DFT results

Crystal; Space group; Theory; Remark; Conduction-band effective mass [m0]
MgCdZn2S4; I-42m; r2SCAN+rVV10, without spin-orbit coupling, over all directions; -; 0.22
scheelite-type praseodymium orthoarsenate; -; HSE06 with spin-orbit coupling where it matters, over all directions; without spin-orbit coupling; 0.69
ordered Mg₀.₅Cd₀.₅O; No. 166; r2SCAN, without spin-orbit coupling, over all directions; -; 0.26
ordered Mg₀.₈Hg₀.₂S; No. 160; r2SCAN, without spin-orbit coupling, over all directions; -; 0.30
TbNaSe₂; No. 141; DFT (r2SCAN); -; 0.37
Pb₄GeTe₅; No. 166; r2SCAN, over all directions; -; 0.24
double perovskite SnMgLa₂O₆; -; r2SCAN, without spin-orbit coupling, over all directions; -; 0.70
K₂AsP₂; No. 69; r2SCAN, over all directions; -; 1.05
Ga₂ZnGeN₄; No. 31; HSE06 with spin-orbit coupling where it matters, over all directions; -; 0.22
CoAs2; P21/c; r2SCAN+rVV10; -; 0.87
silver metasilicate; No. 19; r2SCAN, without spin-orbit coupling, over all directions; -; 0.51
Ba(ClO3)2; Fdd2; HSE06 with spin-orbit coupling where it matters, over all directions; -; 4.54
CaGeO3 wollastonite; P-1; r2SCAN, without spin-orbit coupling, over all directions; -; 0.47
Al₂ZnGeN₄; No. 121; DFT (r2SCAN); -; 0.28
Bi₂Ba₂O₅; No. 14; HSE06 with spin-orbit coupling where it matters, over all directions; -; 0.61
2H-copper scandium oxide; -; r2SCAN, without spin-orbit coupling, over all directions; -; 1.16
ZnCa₄O₅; No. 12; r2SCAN, without spin-orbit coupling, over all directions; -; 0.46
In₄Sb₂S₉; No. 11; r2SCAN, over all directions; -; 0.49
Ti₂Ba₃O₇; No. 139; HSE06 with spin-orbit coupling where it matters, over all directions; -; 0.66
In₂ZnGeN₄; No. 121; r2SCAN, without spin-orbit coupling, over all directions; -; 0.10
CaB2C6; Fmm2; r2SCAN, without spin-orbit coupling, over all directions; -; 0.33
ordered Cd₀.₇₅Zn₀.₂₅Se; No. 215; r2SCAN, without spin-orbit coupling, over all directions; -; 0.11
Sn₂ZrO₆; No. 136; HSE06 with spin-orbit coupling where it matters, over all directions; -; 0.37
cadmium germanium nitride; No. 33; HSE06 with spin-orbit coupling where it matters, over all directions; -; 0.19
MgSnB₂O₆; No. 148; r2SCAN, without spin-orbit coupling, over all directions; -; 0.73
BeZnSe₂; No. 122; r2SCAN+rVV10, without spin-orbit coupling, over all directions; -; 0.38
tin hexaselenohypodiphosphate; No. 14; r2SCAN+rVV10, without spin-orbit coupling, over all directions; -; 0.58
hexagonal strontium nickelate; No. 194; r2SCAN+U+rVV10, without spin-orbit coupling, over all directions; -; 1.63